Calculated properties

1. Au2In2Sb [P-3m1], -3% uniaxial strain along [11-20]: HSE06 hybrid DFT minimum optical phonon frequency ω_min at the Γ point (imaginary modes negative) 49.25 cm^-1
2. TiMnRhGe [F-43m], +1.6% biaxial strain in the (001) plane, other dimensions held: MACE-MPA-0 (machine-learned potential) minimum optical phonon frequency ω_min at the Γ point (imaginary modes negative) 169.2 cm^-1